Calculated properties

## monoclinic Sc4 Se1 Si2 Te1 (P2/m)
PBEsol results
mixing enthalpy with respect to R-3m Sc2SiTe and R-3m Sc2SiSe: 17.27 meV/atom

## LuIrAl (P-62m), (10-10) surface, 6.0 Å film
PBEsol results
remark: doubtful
DOS within ~0.2 eV of E_F: 0.513 states/eV per atom

## trigonal Bi2 Cs1 Na5(11-20) (P3m1), 5.4 Å film
LDA results
theoretical VBM–CBM gap: 0.21 eV

## Sr2ScO3F (P4/nmm), (100) surface, 8.0 Å film
r2SCAN results
surface formation energy: 0.84 J/m2

## Al3PSb2 (P3m1), neutral Al vacancy (site 3 of 6), 36-atom cell, from the pure elements
SevenNet-0 (machine-learned potential) results
formation energy: 1.49 eV

## Sc6NiZn5 (Cmmm), (010) surface, 13.9 Å film
HISS results
electron work function: 3.89 eV

## tetragonal Co2 Ga1 Zn2(100) (P4/mbm), 11.8 Å film
r2SCAN results
remark: doubtful
magnetization M: 0.16 μ_B/atom

## trigonal Cr1 Mo2 N4 Nb1 (P3m1), vanadium incorporated on the niobium sublattice, 1 in 4
GAM results
DOS within ~0.4 eV of E_F: 0.567 states/eV per atom

## monoclinic As3 Sc1 Te3 Y5 (Cm)
r2SCAN results
mean interatomic distance between scandium and its 6 nearest neighbouring atoms: 2.924 Å
mean interatomic distance between yttrium and its 6 nearest neighbouring atoms: 2.995 Å

## triclinic Al1 Au1 Br3 Cl1 (P1)
PET-OMAD-S+D3(BJ) (machine-learned potential) results
ΔH_f: -0.90 eV/atom

## orthorhombic Ba2 Pd4 Sb3 Sc1 (C222)
r2SCAN+SOC results
DOS within ~0.4 eV of E_F: 0.540 states/eV per atom

## hexagonal Ge3 Ti5 (P6_3/mcm), scandium incorporated on the germanium sublattice (Sc(Ge)), 1 in 12
HSE06 results
ΔE_sub: 4.09 eV

## orthorhombic Al2 As1 In1 Sb2 (Imm2)
PBEsol results
cell volume per atom: 28.6 Å3/atom

## Ti6C3O2 (C2/m), (110) surface, 8.7 Å film
PBEsol results
DOS within ~0.2 eV of E_F: 0.585 states/eV per atom

## hexagonal Nb5 Si4 (P6_3/mcm), neutral boron interstitial (B(i)), 36-atom cell, Nb-rich
PBEsol results
formation energy: 1.96 eV

## Ti2NbAl9 (I4/mmm), V substituting for Ti, 1 in 8
r2SCAN results
unit-cell parameter a: 3.817 Å
lattice parameter c: 25.67 Å
avg. dopant–NN distance (12 neighbors): 2.784 Å
relative change in volume per atom: -0.643 %

## monoclinic C5 Nb4 W2 (C2)
HISS results
DOS within ~0.4 eV of E_F: 0.291 states/eV per atom

## tetragonal Ge1 Se4 Ti1 (I4_1/a)
HSE06 results
DOS within ~0.4 eV of E_F: 0.179 states/eV per atom

## monoclinic Ag3 Cu2 Li1 P2 S8 (C2)
r2SCAN results
mixing enthalpy with respect to Aem2 Ag2CuPS4 and Aem2 Li2CuPS4: -3.690 meV/atom

## monoclinic Ge1 Li4 S6 Si1 (Cm)
PBEsol results
onset energy of strong light absorption (abs. coeff. 10/μm): 3.604 eV
589 nm reflectivity: 18.37 %
refractive index n (λ = 589 nm): 2.498
extinction coefficient at 589 nm: 0.057
refractive index n (λ = 193 nm): 2.379
extinction coefficient at 193 nm: 1.544

## tetragonal In3 Ru1(100) (P4_2/mnm), 17.5 Å film
HSE06 results
theoretical VBM–CBM gap: 0.00 eV

## Ni2InBi (P-6m2), Sb substituting for Bi (site 1 of 2), 1 in 9
r2SCAN+SOC results
DOS within ~0.4 eV of E_F: 0.593 states/eV per atom

## orthorhombic Ga3 La2 Pd4 Si1 (C222), mercury incorporated on the gallium sublattice (Hg(Ga)) (4-fold site), 1 in 9
SCAN+rVV10 results
DOS within ~0.4 eV of E_F: 0.525 states/eV per atom

## UMn4P2 (P42/mnm), (100) surface, 3.5 Å film
LDA results
remark: doubtful
electron work function: 4.86 eV

## orthorhombic As1 Mg2 P1 Sr1 (Cmmm)
MACE-MPA-0 (machine-learned potential) results
ΔH_f: -0.82 eV/atom

## orthorhombic In2 Te1(010) (Cmcm), 12.9 Å film
PBEsol results
theoretical VBM–CBM gap: 0.00 eV

## tetragonal Al2 Ga1 Y1 (P4/mmm), neutral yttrium self-interstitial (Y(i)), 32-atom cell, from the pure elements
BEEF-vdW results
remark: doubtful: it includes the strain energy of another functional's geometry
formation energy: 1.14 eV

## tetragonal Ga4 Mn2 Sc1 (I4/mmm)
MACE-MPA-0 (machine-learned potential) results
elastic stiffness constant C44: 44.65 GPa
Poisson's ratio (Voigt–Reuss–Hill average): 0.215
longitudinal sound velocity v_l (polycrystalline): 4.814 km/s
transverse elastic wave velocity in the polycrystal: 2.902 km/s
elastic Debye temperature θ_D: 383.9 K

## HfRh6Al5 (Cmmm), (010) surface, 6.3 Å film
HSE06 results
electron work function: 4.76 eV

## tetragonal Cl2 Cu1 F1 K1(100) (I4/mcm), 3.5 Å film
PBEsol results
remark: doubtful
DOS within ~0.2 eV of E_F: 0.252 states/eV per atom

## tetragonal Ag1 Ba1 Mg2 Zn1 (I4mm)
PBEsol results
DOS within ~0.4 eV of E_F: 0.665 states/eV per atom

## orthorhombic Al5 Co6 Ge1(010) (Cmmm), 6.0 Å film
BEEF-vdW results
remark: doubtful: it includes the strain energy of another functional's geometry
surface formation energy: 2.08 J/m2